According to MACE-MPA-0 (machine-learned potential), neutral antisite magnesium on the rhodium sublattice in trigonal Ag₂Mg₃Rh (#164) (48-atom cell, from the pure elements) has a formation energy of 1.15 eV.
According to r²SCAN+D3(BJ), a neutral oxygen vacancy (site 2 of 5) in triclinic BBe₂H₃O₅ (#1) (33-atom cell, from the pure elements) has a formation energy of 7.36 eV.
According to r²SCAN+SOC, Cu substituting for Au in Nb3Au (P4/mmm) (1 in 8) has an electronic DOS in a window of about ±0.4 eV centered on the Fermi energy of 0.868 states/eV per atom.
At the GGA-PBEsol level, monoclinic CdHgLa₂Si₂ (#5) shows a unit-cell parameter a of 6.156 Å, a b lattice parameter of 15.32 Å, a unit-cell edge length c of 4.334 Å, a density ρ of 7.400 g/cm^3, a nearest-neighbor distance averaged over all atoms of 2.794 Å and an avg. distance from Hg to its 3 NNs of 2.532 Å.
According to rev-vdW-DF2, monoclinic MnNiSSe₃ (#8) has an avg. distance from S to its 3 NNs of 2.301 Å and an avg. distance from Se to its 3 NNs of 2.429 Å.
At the HSE06 hybrid DFT level, a gold substitutional on copper in rhombohedral CuRh₃Y₂ (#166) (1 in 4) shows an electronic DOS in a window of about ±0.4 eV centered on the Fermi energy of 0.565 states/eV per atom.
At the SCAN level, monoclinic Mg₄SSe₂SnTe₂ (#6) shows a directional harmonic mean hole mass ⟨1/m_h*⟩⁻¹ of 0.617 m_0.
At the r²SCAN+D3(BJ) level, triclinic Br₂ClIn (#1) shows an average volume per atom of 30.0 Å³/atom.
According to MACE-MPA-0 (machine-learned potential), the trigonal AgAuIn₂Ni(112̄0) surface (#156) (6.6 Å film) has a γ_surf of 0.68 J/m².
According to PET-OMat-S (machine-learned potential), the trigonal BrCl₂Cs₃(112̄0) surface (#164) (9.9 Å film) has a γ_surf of 0.16 J/m².
According to r²SCAN+D3(BJ), the tetragonal N₅Nb₂Ti₂Zr(110) surface (#107) (8.7 Å film) has a γ_surf of 1.75 J/m².
According to r2SCAN meta-GGA, a gold substitutional on cadmium in cubic Cd₃MgTe₄ (#215) (1 in 12) has a computed largest gap near E_F of 1.260 eV and a computed gap between the highest occupied and lowest unoccupied levels of 0.000 eV.
According to BEEF-vdW, the hexagonal GeHf₂N(112̄0) surface (#194) (8.0 Å film) has an electronic DOS in a window of about ±0.2 eV centered on the Fermi energy of 0.466 states/eV per atom.
At the GGA-PBEsol level, a neutral vanadium vacancy (site 2 of 2) in orthorhombic FeGaV₂ (#40) (32-atom cell) shows an electronic DOS in a window of about ±0.4 eV centered on the Fermi energy of 0.882 states/eV per atom.
At the r2SCAN meta-GGA level, the tetragonal AgTaZr(100) surface (#129) (5.1 Å film) shows an electron work function of 3.63 eV.
At the HSE06 hybrid DFT level, a selenium substitutional on oxygen (3-fold site) in monoclinic H₃O₂Rb (#9) (1 in 12) shows a substitution energy E_sub of 1.88 eV.
According to LAK, SrSi7P10 (P1) has a formation energy of -0.32 eV per atom.
At the HSE06 hybrid DFT level, the (100) surface of Sc3SiN (P4/mbm) (12.1 Å film) shows an electron work function of 2.46 eV.
According to r2SCAN meta-GGA, the (10-10) surface of MgCd3Zn2S6 (P31m) (12.0 Å film) has a conduction band minimum below the vacuum level of 3.86 eV.
According to HSEsol, A15 AuTa₃ (#223) has an electronic DOS in a window of about ±0.4 eV centered on the Fermi energy of 0.917 states/eV per atom.
At the GGA-PBEsol level, a (11-20) film of BaF₆Mo (about 11 Å thick (on the ordered crystal's own axes), with Cl for the outermost F) shows an electron work function of 5.69 eV.
According to r²SCAN+SOC, hexagonal BiPd₂ (#189) has an electronic DOS in a window of about ±0.2 eV centered on the Fermi energy of 0.543 states/eV per atom.
According to WC, the tetragonal BaGe₄Pd₄(001) surface (#87) (4.8 Å film) (remark: doubtful: it includes the strain energy of another functional's geometry) has a γ_surf of 0.75 J/m².
According to HSE06 hybrid DFT, neutral antisite nickel on the phosphorus sublattice in triclinic Ni₄P₄Ti₅ (#2) (26-atom cell, from the pure elements) (remark: doubtful: it includes the strain energy of another functional's geometry) has a formation energy of 3.31 eV.